Calculated properties

With DFT (PBEsol), we obtain for a (112̄0)-oriented ilmenite-type ZnSnO₃ surface in R3̄ (10.6 Å thick film) (remark: doubtful: the cell isn't fully relaxed) an electron affinity of 5.68 eV. Calculations on the (100) surface of Rb2PdSe2 in Immm (7.6 Å film) with DFT (LDA) yield an electron affinity of 2.35 eV. With AM05, we obtain for a (101̄0)-oriented rhombohedral Pb₄S₂SeTe surface in R3̄m (3.7 Å thick film) an electron affinity of 3.64 eV. Calculations on a (112̄0)-oriented rhombohedral BaMoF₆ surface in R3̄m (7.5 Å thick film) with BEEF-vdW yield an electron affinity of 5.23 eV. With hybrid DFT (HSE06), we obtain for the (100) surface of CaFeO2Cl in C2/m (14.1 Å film) (remark: not the ground state) an electron affinity of 4.72 eV. Calculations on a thin film exposing the (112̄0) face of RbBS₂ (about 8 Å thick, with potassium in place of the outermost rubidium) with hybrid DFT (HSE06) yield an electron affinity of 0.99 eV. With HISS+SOC, we obtain for a two-dimensional structure of rhombohedral LaHCl₂ in R3m (1 layer thick) an electron affinity of 2.43 eV. With SG4, we obtain for the (010) surface of Cd4HgSe2Te3 in R3m (6.7 Å film) an electron affinity of 3.87 eV. In experiments on TiO2 (anatase, I41/amd), the electron affinity is 4.1 eV (conduction band minimum relative to vacuum). Calculations on the (101) face of anatase (TiO₂) (3.5 Å thick film) with DFT (r2SCAN) yield an electron affinity of 4.64 eV. With hybrid DFT (HSE06), we obtain for a (100)-oriented orthorhombic Al₃P₂Sb surface in Imm2 (12.1 Å thick film) an electron affinity of 4.19 eV. Calculations on a (110)-oriented tetragonal ZnSiSb₂ surface in I4̄2d (12.8 Å thick film) with hybrid DFT (HSE06) yield an electron affinity of 4.38 eV. With r2SCAN+SOC, we obtain for a (100)-oriented monoclinic Sn₃Ge₄ surface in C2/m (14.1-Å-thick slab passivated with hydrogen) an electron affinity of 4.21 eV. With DFT (PBEsol), we obtain for a thin film exposing the (100) face of BaCuSF (approximately 8 Å thick) an electron affinity of 1.86 eV. With DFT (PBEsol), we obtain for a (112̄0)-oriented trigonal Al₄N₂PAs surface in P3m1 (8.8 Å thick film) an electron affinity of 3.87 eV. Calculations on a (001)-oriented monoclinic LiVSi₂O₆ surface in C2/c (9.9 Å thick film) with MVS yield an electron affinity of 5.02 eV. With DFT (r2SCAN), we obtain for a Re-for-Mn substitution (Re_{Mn}) in a sheet of MgMn₂O₈ (site fraction 1/6) (remark: doubtful) an electron affinity of 6.63 eV.